First-principles data

According to DFT-r2SCAN, a Zn atom (bonded to 5 O; to 4 O without the defect; 3.97 Å from the defect) at an O vacancy (charge 0; the missing O was bonded to 1 Ga and 3 Zn; nearest metals Ga at 1.4 Å, Zn at 1.6 Å, Zn at 2.2 Å, Zn at 2.3 Å and Zn at 3.2 Å) in gallium zinc oxide (amorphous, 1 Ga per 2 Zn) (remark: such values missed their lab check; a learned potential made the glass) has a quadrupole coupling C_Q of ⁶⁷Zn of 14.0 MHz and a field-gradient asymmetry η of 0.60.

According to HSE06 on r2SCAN geometries, a Zn atom (bonded to 4 O at 1.93 to 2.12 Å) in amorphous In-Ga-Zn oxide (In:Ga:Zn = 1:3:6) (defect-free, quenched sample 8) (remark: such values missed their lab check; a learned potential made the glass) has a quadrupole coupling C_Q of ⁶⁷Zn of 20.8 MHz.

At the LAK on r2SCAN geometries level, a Zn atom (bonded to 4 O; 3.39 Å from the defect) at an O vacancy holding one H (charge -1; as H on metal; the missing O was bonded to 2 In and 1 Zn; nearest metals Zn at 1.9 Å, In at 2.1 Å, In at 2.2 Å, Zn at 2.6 Å and Zn at 2.9 Å) in indium zinc oxide (amorphous, 1 In per 3 Zn) (remark: such values missed their lab check; a learned potential made the glass; it may ionize in a larger cell; metals trap two of the electrons, and in HSE06 such forms are almost never as stable as charge +1) shows a quadrupole coupling C_Q of ⁶⁷Zn of 11.0 MHz.

At the HSE06 on r2SCAN geometries level, a Zn atom (bonded to 3 O and 1 H; to 4 O without the defect; 1.75 Å from the defect) at two interstitial H from a split H2 (charge 0; as one H on metal and a hydroxyl; the metals nearest to either H are Zn at 1.6 Å, Zn at 1.7 Å, In at 2.6 Å, Zn at 2.6 Å and In at 2.6 Å) in indium zinc oxide (amorphous, 2 In per 1 Zn) (remark: such values missed their lab check; a learned potential made the glass; the sign means little, as η is near 1) shows a quadrupole coupling C_Q of ⁶⁷Zn of -15.8 MHz.

At the LAK on r2SCAN geometries level, a Zn atom (bonded to 4 O; 3.19 Å from the defect) at interstitial H (charge +1; as a hydroxyl; nearest metals Zn at 2.2 Å, Zn at 2.3 Å, Zn at 2.5 Å, Zn at 2.8 Å and Zn at 2.9 Å) in indium zinc oxide (amorphous, 1 In per 5 Zn) (remark: such values missed their lab check; a learned potential made the glass; the sign means little, as η is near 1) shows a quadrupole coupling C_Q of ⁶⁷Zn of 10.6 MHz.

At the DFT-r2SCAN level, a Zn atom (bonded to 4 O at 1.92 to 2.02 Å) (the higher in coupling of 2 such) in gallium zinc oxide (amorphous, 1 Ga per 1 Zn) (defect-free quenched configuration #4) (remark: such values missed their lab check; a learned potential made the glass; the sign means little, as η is near 1) shows a quadrupole coupling C_Q of ⁶⁷Zn of 14.5 MHz and a field-gradient asymmetry η of 0.99.

According to DFT-r2SCAN, a Zn atom (bonded to 4 O at 1.95 to 2.05 Å) in amorphous In-Ga-Zn-O (In:Ga:Zn = 2:1:1) (defect-free quenched configuration #8) (remark: such values missed their lab check; a learned potential made the glass) has a quadrupole coupling C_Q of ⁶⁷Zn of 21.7 MHz and a field-gradient asymmetry η of 0.53.

According to DFT-r2SCAN, a Zn atom (bonded to 4 O; 3.66 Å from the defect) at an O vacancy with two H 3.6 and 3.9 Å away (charge +2; as one H on metal and a hydroxyl; the missing O was bonded to 1 In and 3 Zn; the metals nearest to the vacant site are Zn at 1.7 Å, Zn at 2.2 Å, Zn at 2.2 Å, In at 2.5 Å and Zn at 3.0 Å) in amorphous In-Ga-Zn-O (In:Ga:Zn = 2:1:3) (remark: such values missed their lab check; a learned potential made the glass) has a quadrupole coupling C_Q of ⁶⁷Zn of 29.3 MHz and a field-gradient asymmetry η of 0.73.

At the HSE06 on r2SCAN geometries level, a Zn atom (bonded to 4 O; 3.53 Å from the defect) at an O vacancy holding two H (charge +2; as one H on metal and a hydroxyl; the missing O was bonded to 1 Ga and 3 Zn; nearest metals Ga at 1.7 Å, Zn at 2.1 Å, Zn at 2.1 Å, Zn at 2.3 Å and Zn at 3.4 Å) in gallium zinc oxide (amorphous, 1 Ga per 5 Zn) (remark: such values missed their lab check; a learned potential made the glass) shows a quadrupole coupling C_Q of ⁶⁷Zn of 16.3 MHz.

According to HSE06 on r2SCAN geometries, a Zn atom (bonded to 3 O; to 4 O without the defect; 1.62 Å from the defect) at an O vacancy (charge 0; the missing O was bonded to 1 In and 2 Zn; nearest metals Zn at 1.6 Å, Zn at 1.6 Å, In at 1.9 Å, Zn at 3.3 Å and Zn at 3.4 Å) in amorphous In-Zn oxide (In:Zn = 1:2) (remark: such values missed their lab check; a learned potential made the glass) has a quadrupole coupling C_Q of ⁶⁷Zn of 30.6 MHz.

At the HSE06 on r2SCAN geometries level, a Zn atom (bonded to 5 O at 1.92 to 2.23 Å) in amorphous In-Ga-Zn-O (In:Ga:Zn = 2:3:1) (defect-free quenched configuration #5) (remark: such values missed their lab check; a learned potential made the glass) shows a quadrupole coupling C_Q of ⁶⁷Zn of 22.1 MHz.

According to DFT-r2SCAN, a Zn atom (bonded to 4 O; 3.12 Å from the defect) at an O vacancy with one H 3.1 Å away (charge -1; as H on metal; the missing O was bonded to 1 In, 1 Ga and 2 Zn; the metals nearest to the vacant site are In at 1.7 Å, In at 2.1 Å, Zn at 2.2 Å, Ga at 2.7 Å and Zn at 3.2 Å) in amorphous In-Ga-Zn-O (In:Ga:Zn = 1:1:2) (remark: such values missed their lab check; a learned potential made the glass; metals trap two of the electrons, and in HSE06 such forms are almost never as stable as charge +1; includes a lasting rearrangement of the glass) has a quadrupole coupling C_Q of ⁶⁷Zn of -15.9 MHz and a field-gradient asymmetry η of 0.81.

According to HSE06 on r2SCAN geometries, a Zn atom (bonded to 4 O; 3.56 Å from the defect) at an O vacancy (charge 0; the missing O was bonded to 2 In, 1 Ga and 1 Zn; nearest metals Zn at 1.7 Å, Ga at 1.7 Å, In at 2.4 Å, In at 2.4 Å and Ga at 3.3 Å) in amorphous In-Ga-Zn-O (In:Ga:Zn = 4:1:1) (remark: such values missed their lab check; a learned potential made the glass) has a quadrupole coupling C_Q of ⁶⁷Zn of -14.7 MHz.

At the HSE06 on r2SCAN geometries level, a Zn atom (bonded to 5 O; 3.12 Å from the defect) at interstitial H (charge -1; as H on metal; nearest metals Zn at 1.7 Å, Zn at 1.8 Å, Ga at 3.1 Å, Zn at 3.1 Å and Ga at 3.2 Å) in amorphous In-Ga-Zn-O (In:Ga:Zn = 3:2:1) (remark: such values missed their lab check; a learned potential made the glass; usually not the lowest form at this charge) shows a quadrupole coupling C_Q of ⁶⁷Zn of -7.7 MHz.

According to DFT-r2SCAN, a Zn atom (bonded to 4 O; 3.79 Å from the defect) at an O vacancy with one H 4.0 Å away (charge -1; as H on metal; the missing O was bonded to 1 In, 1 Ga and 1 Zn; the metals nearest to the vacant site are Ga at 1.4 Å, In at 1.7 Å, Zn at 2.2 Å, Zn at 3.3 Å and In at 3.5 Å) in glassy InGaZnO₄ (remark: such values missed their lab check; a learned potential made the glass; metals trap two of the electrons, and in HSE06 such forms are almost never as stable as charge +1) has a quadrupole coupling C_Q of ⁶⁷Zn of 17.5 MHz and a field-gradient asymmetry η of 0.44.

According to HSE06 on r2SCAN geometries, a Zn atom (bonded to 4 O at 1.89 to 2.12 Å) in gallium zinc oxide (amorphous, 2 Ga per 1 Zn) (defect-free quenched configuration #5) (remark: such values missed their lab check; a learned potential made the glass) has a quadrupole coupling C_Q of ⁶⁷Zn of 25.2 MHz.

At the DFT-r2SCAN level, a Zn atom (bonded to 5 O; 3.99 Å from the defect) at an O vacancy (charge 0; the missing O was bonded to 2 Ga and 1 Zn; nearest metals Ga at 1.5 Å, Ga at 1.5 Å, Zn at 2.0 Å, Ga at 2.9 Å and Zn at 3.5 Å) in amorphous In-Ga-Zn oxide (In:Ga:Zn = 1:3:2) (remark: such values missed their lab check; a learned potential made the glass) shows a quadrupole coupling C_Q of ⁶⁷Zn of 20.5 MHz and a field-gradient asymmetry η of 0.57.

At the HSE06 on r2SCAN geometries level, a Zn atom (bonded to 5 O; 3.51 Å from the defect) at interstitial H (charge -1; as a hydroxyl; nearest metals Zn at 2.5 Å, Zn at 2.7 Å, In at 2.8 Å, In at 2.8 Å and In at 3.0 Å) in indium zinc oxide (amorphous, 1 In per 1 Zn) (remark: such values missed their lab check; a learned potential made the glass; it may ionize in a larger cell; metals trap two of the electrons, and in HSE06 such forms are almost never as stable as charge +1) shows a quadrupole coupling C_Q of ⁶⁷Zn of 21.9 MHz.

According to HSE06 on r2SCAN geometries, a Zn atom (bonded to 5 O; 3.92 Å from the defect) at an O vacancy holding one H (charge -1; as H on metal; the missing O was bonded to 1 In, 2 Ga and 1 Zn; nearest metals Ga at 1.7 Å, Zn at 2.1 Å, In at 2.3 Å, Ga at 2.6 Å and Ga at 3.4 Å) in amorphous In-Ga-Zn-O (In:Ga:Zn = 1:4:1) (remark: such values missed their lab check; a learned potential made the glass; metals trap two of the electrons, and in HSE06 such forms are almost never as stable as charge +1; includes a lasting rearrangement of the glass) has a quadrupole coupling C_Q of ⁶⁷Zn of 22.2 MHz.